According to PBE, the chromium iron nickel phosphide CrFeNi2P2 in P-62m has a density of states within about 0.4 eV of the Fermi energy of 0.777 states/eV per atom, a spin polarization near EF of -19.86 % and a highest spin moment of any atom of 1.741 Bohr magnetons. According to PBEsol+SOC, the hafnium carbide Hf8C5 in R-3m has a density of states within about 0.4 eV of the Fermi energy of 0.408 states/eV per atom.